Simulation summary

rutile TiO2 [P42/mnm], interstitial H next to interstitial H, charge 0, spin 1, about C1 symmetry, nucleus: Ti with 6 O at 1.98 to 2.04 Å, with the most spin / r2SCAN on HSE06 geometries (remark: hardly checked against measurements for such a metal; much of the isotropic part may be the PAW potential's error; the orbital term is left out, and may be large; in a test radical the isotropic part was over 25% off the all-electron value) / ⁴⁷Ti isotropic hyperfine coupling constant: 4.65 MHz